With r2SCAN+D3(BJ), we obtain for a sheet of 3R-MoS2 [R3m] (3 layers) a mh* (harmonic average over directions) of 0.815 m_e.
With PBE+D3, we obtain for neutral cadmium on the tin site (CdSn) (site 2 of 2) in ordered Mg0.5Cd0.5SnO3 [R3] (periodic cell with 40 atoms) a total magnetization of the cell of 2 μ_B and a largest atomic spin magnetic moment of 0.289 μ_B.
With DFT-LDA, we obtain for LN(001) [C2/c] (19.6 Å thick film) (remark: doubtful: it includes the strain energy of another functional's geometry) a surface energy γ of 2.8 J/m^2.
Calculations on PbSnTe2 [P4/mmm] with HSEsol yield a theoretical band gap Eg of 0.3 eV.